According to r2SCAN, KLiSe (P4/nmm) has an elastic constant (C11) of 53.4 GPa, an elastic constant (C12) of 10.6 GPa, an elastic constant (C13) of 17.4 GPa, an elastic constant (C33) of 40.8 GPa, an elastic constant (C44) of 13.5 GPa and an elastic constant (C66) of 24.1 GPa.
According to r²SCAN+rVV10, Cu3InTe4 (P-4m2) has an elastic constant (C11) of 87.0 GPa, an elastic constant (C12) of 36.1 GPa, an elastic constant (C13) of 52.0 GPa, an elastic constant (C33) of 68.8 GPa, an elastic constant (C44) of 19.7 GPa and an elastic constant (C66) of 7.3 GPa.
At the r2SCAN level, ScZr2Au (No. 71) shows an elastic constant (C11) of 144 GPa, an elastic constant (C12) of 80.3 GPa, an elastic constant (C13) of 78.8 GPa, an elastic constant (C22) of 160 GPa, an elastic constant (C23) of 45.9 GPa and an elastic constant (C33) of 149 GPa.
At the r²SCAN+rVV10 level, SrLaAuSe2S (No. 63) shows an elastic constant (C11) of 108 GPa, an elastic constant (C12) of 38.4 GPa, an elastic constant (C13) of 28.8 GPa, an elastic constant (C22) of 78.0 GPa, an elastic constant (C23) of 39.4 GPa and an elastic constant (C33) of 96.4 GPa.
According to r2SCAN, CaAgSn2S4 (P2/m) has an elastic constant (C46) of 8.8 GPa.
At the r2SCAN level, NbGa (Cmcm) shows an elastic constant (C44) of 52.9 GPa, an elastic constant (C55) of 163 GPa and an elastic constant (C66) of 61.5 GPa.
According to r2SCAN, BaCa2V2O8 (No. 148) has an elastic constant (C15) of -4.3 GPa.
At the r2SCAN level, PdAu4In (No. 12) shows an elastic constant (C44) of 43.0 GPa, an elastic constant (C55) of 25.2 GPa, an elastic constant (C66) of 26.2 GPa, an elastic constant (C15) of 1.4 GPa, an elastic constant (C25) of 7.4 GPa and an elastic constant (C35) of -12.1 GPa.
According to r2SCAN, La2Ir3InGa4 (No. 115) has an elastic constant (C11) of 140 GPa, an elastic constant (C12) of 111 GPa, an elastic constant (C13) of 109 GPa, an elastic constant (C33) of 173 GPa, an elastic constant (C44) of 42.1 GPa and an elastic constant (C66) of 12.8 GPa.
According to r2SCAN, AgPbSeF (P4/nmm) has an elastic constant (C11) of 102 GPa, an elastic constant (C12) of 48.6 GPa, an elastic constant (C13) of 49.6 GPa, an elastic constant (C33) of 74.0 GPa, an elastic constant (C44) of 23.2 GPa and an elastic constant (C66) of 25.5 GPa.
At the r2SCAN level, NiRhZnIn (No. 47) shows an elastic constant (C11) of 207 GPa, an elastic constant (C12) of 146 GPa, an elastic constant (C13) of 151 GPa, an elastic constant (C22) of 242 GPa, an elastic constant (C23) of 90.9 GPa and an elastic constant (C33) of 260 GPa.
At the r²SCAN+rVV10 level, V5S8 (P312) shows an elastic constant (C11) of 190 GPa, an elastic constant (C12) of 34.9 GPa, an elastic constant (C13) of 24.0 GPa, an elastic constant (C33) of 98.4 GPa and an elastic constant (C15) of -3.0 GPa.